First-principles data

## Ti5Ru in Cmmm, #65, uniaxial [100] strain of +3%, laterally clamped
optB86b-vdW results
density of states within about 0.2 eV of the Fermi energy: 1.306 states/eV per atom

## W3NbC2Si2 in P3m1, #156
HSE06 results
density of states within about 0.2 eV of the Fermi energy: 0.363 states/eV per atom

## τ-MnAl in P4/mmm, +1% uniaxial strain along [100]
HSE06 results
density of states within about 0.2 eV of the Fermi energy: 0.341 states/eV per atom
spin polarization ratio near the Fermi energy: -42.96 %
largest single-site spin moment (m_max): 3.934 μ_B
expt.: unstrained MnAl (τ, P4/mmm): ordered moment = 1.94 μB (for Mn)

## HfTiSi in P4/nmm, +2.4% uniaxial strain along [110], other dimensions held
HISS results
density of states within about 0.2 eV of the Fermi energy: 0.519 states/eV per atom
energy difference ΔE with respect to the unstrained lattice: 6.311 meV/atom
axial stress under uniaxial loading (tensile positive): 5.297 GPa

## CaScCu2Si2 in P-3m1
r2SCAN results
density of states within about 0.2 eV of the Fermi energy: 0.394 states/eV per atom

## Ta4TiW5 in P4/mmm, #123
LDA (VWN) results
density of states within about 0.2 eV of the Fermi energy: 0.904 states/eV per atom

## Ca4CoCuAg2N2 in I4/mmm, #139
optB88-vdW+SOC results
density of states within about 0.2 eV of the Fermi energy: 0.488 states/eV per atom
largest single-site spin moment (m_max): 1.243 μ_B
maximum absolute site-resolved orbital moment m_orb: 0.052 μ_B

## Ga2AlNAs2 in Cm, #8
r2SCAN results
density of states within about 0.2 eV of the Fermi energy: 0.017 states/eV per atom

## PtPd2Ga in P4/mmm
HSE06 results
density of states within about 0.2 eV of the Fermi energy: 0.577 states/eV per atom
⟨vF⟩: 4.410 10⁵ m/s
G_VRH: 54.50 GPa
Young's modulus (Voigt–Reuss–Hill average): 149.4 GPa
C11: 233.9 GPa
C12: 165.3 GPa

## titanium nitride, +1.5% equibiaxial strain in (001)
r2SCAN+D3(BJ) results
density of states within about 0.2 eV of the Fermi energy: 0.412 states/eV per atom
⟨vF⟩: 7.188 10⁵ m/s
direction-averaged Drude plasma frequency: 7.779 eV
in-plane Drude plasma frequency: 7.706 eV
c-axis Drude plasma frequency: 7.922 eV
orientationally averaged ρλ figure of merit: 6.080 10⁻¹⁶ Ω m²
expt.: unstrained TiN (Fm-3m): plasma energy = 7 eV

## Ge6SiC in P3m1, #156
HSE06 results
density of states within about 0.2 eV of the Fermi energy: 0.061 states/eV per atom

## Cu2ZnSnSeTe3 in Cm, #8
r2SCAN+SOC results
density of states within about 0.2 eV of the Fermi energy: 0.048 states/eV per atom